## PtSe(110) surface [P42/m, No. 84], 11.9 Å thick layer
DFT (r2SCAN) results
work function: 4.83 eV

## ThNiSi(110) surface [I41md, No. 109], 5.7 Å thick layer
r²SCAN+rVV10 results
work function: 3.55 eV

## HfNi6Si6(10-11) surface [P6/mmm, No. 191], 7.4 Å thick layer
DFT (PBEsol) results
work function: 4.91 eV

## YNbSi(100) surface [I4/mmm, No. 139], 5.9 Å thick layer
DFT (PBEsol) results
work function: 3.75 eV

## Ta2CN [P3m1], (11-20) surface, 4.8 Å film
DFT (LDA) results
work function: 4.12 eV

## Zr2TiGa2(101) surface [P4/mbm, No. 127], 8.3 Å thick layer
DFT (r2SCAN) results
remark: doubtful
work function: 3.64 eV

## Zr2AlN [R-3m], (11-20) surface, 9.6 Å film
DFT (r2SCAN) results
work function: 3.15 eV

## ZrAuGa(11-20) surface [P63mc, No. 186], 8.7 Å thick layer
r²SCAN+SOC results
work function: 4.56 eV

## Rh3BSn(101) surface [P4/mbm, No. 127], 10.2 Å thick layer
DFT (PBEsol) results
work function: 4.48 eV

## TaFeSi(100) surface [Pnma, No. 62], 9.2 Å thick layer
DFT (PBEsol) results
work function: 5.06 eV

## TiSnS3Se [Cm, No. 8], sheet, 2L
rVV10 results
remark: doubtful
work function: 6.24 eV

## La8Ag2Al [C2/m], (110) surface, 9.8 Å film
BLYP results
work function: 1.51 eV